DFT results

ordered Al0.25Ga0.75P (space group P-43m), Si dopant on a Ga site (SiGa), 1 out of 12
functional: r2SCAN
lattice constant a: 5.444 Å
mean distance from the doped site to its 4 nearest neighbours: 2.283 Å
change in volume per atom: -0.848 %